An interstitial hydrogen atom paired with substitutional aluminum on the magnesium site in B1 MgO (charge +1, spin 1/2, about Cs symmetry, nucleus: Mg with 1 H at 1.87 Å and 6 O at 2.07 to 2.20 Å, 1.87 Å from the atom with the most spin, mean of 2 alike) was studied in r2SCAN on HSE06 geometries (remark: this charge is never the stable one; the isotropic part lacks core polarization), where its ²⁵Mg isotropic hyperfine coupling constant equals 1.73 MHz and its ²⁵Mg axial hyperfine parameter b (A∥ = a + 2b) equals -0.71 MHz.